Computed values

* LaSF (lanthanum fluorosulfide) [Pnma, #62], fluorine-site oxygen, 1 out of 8: PBEsol+SOC net spin magnetic moment per cell 0.997 Bohr magnetons, largest single-site spin moment (m_max) 0.316 Bohr magnetons, maximum absolute site-resolved orbital moment m_orb 0.003 Bohr magnetons
* YB4 (yttrium tetraboride) [P4/mbm, #127], boron-site bromine (site 2 of 3), 1 out of 32: r2SCAN DOS near EF (about ±0.4 eV) 0.152 states/eV per atom
* ordered Mg0.5Zn0.5Te, (110)-oriented slab, approx. thickness 11 Å, Se instead of the outermost Te: LDA CBM depth below vacuum 4.1 eV
* Hf2MnRh(110) slab [P4/mmm, #123], 6.7-Å-thick slab: optB88-vdW (remark: doubtful: it includes the strain energy of another functional's geometry) surface formation energy 2.4 J/m2
* ordered AgAlS0.5Te1.5 [C2, #5]: r2SCAN electron effective mass m* 0.17 mₑ
* BaLa2O5Zn [I4/mcm, #140], zinc-site gallium, 1 out of 4: r²SCAN+D3(BJ)-ATM substitutional energy 1.2 eV
* ordered Sr0.8Ca0.2Te [I4/mmm, #139]: MACE-MPA-0 (machine-learned potential) bulk modulus B 35 GPa
* V2Fe3NiZn6 [I4mm]: PBEsol (remark: doubtful) DOS near EF (about ±0.4 eV) 0.745 states/eV per atom, degree of spin polarisation around EF -31.95 %, largest single-site spin moment (m_max) 2.416 Bohr magnetons, mixing energy relative to VNi2Zn3 and VFe2Zn3 in the P4/mmm structure 32.59 meV per atom
* Mo6TaTi2(100) slab [C2/m, #12], 7.7-Å-thick slab: rev-vdW-DF2 work function 3.7 eV
* LaPd8Cu4 [C2/m], neutral Pd vacancy (14-fold site), 26-atom cell: PBEsol DOS near EF (about ±0.4 eV) 0.772 states/eV per atom
* ordered GaTe0.375Se0.125S0.5 [P1, #1], neutral interstitial selenium, vs. pure elements, 32 atoms/cell: rVV10 E_form 1.4 eV
* NaHgF3 [R3c]: r2SCAN electron effective mass m* 0.49 mₑ
* 6H-BaFeO3 [P63/mmc]: optPBE-vdW DOS near EF (about ±0.4 eV) 0.273 states/eV per atom, degree of spin polarisation around EF -68.34 %, largest single-site spin moment (m_max) 3.502 Bohr magnetons
* Ag2In [Pnma, #62]: r2SCAN unit-cell edge length a 6.007 Å, unit-cell edge length b 4.244 Å, unit cell dimension c 8.878 Å
* Ag4ScY(100) slab [Cmmm, #65], 7.6-Å-thick slab: rev-vdW-DF2 (remark: doubtful: it includes the strain energy of another functional's geometry) surface formation energy 1.2 J/m2
* Li8O16Se3Te [P2, #3], neutral lithium vacancy (site 3 of 5), calculated in a cell of 28 atoms: WC net spin magnetic moment per cell 1 Bohr magnetons